Within r2SCAN meta-GGA, Sc5MgIn4 (space group Pmmm) is found to have a resistivity–mean free path product along the worst axis of 38.0 ×10⁻¹⁶ Ω m². Within r2SCAN meta-GGA, TaFe5 (space group Cmmm) is found to have a resistivity–mean free path product along the worst axis of 15.6 ×10⁻¹⁶ Ω m² and a transport spin polarisation of 18 %.